Simulation summary

Pb2HfNbO6 (P4/mmm)
functional: PBEsol
lattice parameter a: 4.071 angstrom
cell parameter along the c axis: 8.158 angstrom
theoretical density: 9.601 g/cm^3
mean nearest-neighbour distance: 2.194 angstrom
shortest Hf–X distance (X in the first shell): 2.036 angstrom
longest Hf bond length in the first coordination shell: 2.072 angstrom

Al2Ga2SiO8 (C2/m, No. 12), +0.8% biaxial strain in the (001) plane
functional: PBE
lattice parameter a: 12.23 angstrom
lattice constant b: 2.943 angstrom
cell parameter along the c axis: 9.257 angstrom
theoretical density: 4.322 g/cm^3
mean nearest-neighbour distance: 1.835 angstrom
shortest Al–X distance (X in the first shell): 1.877 angstrom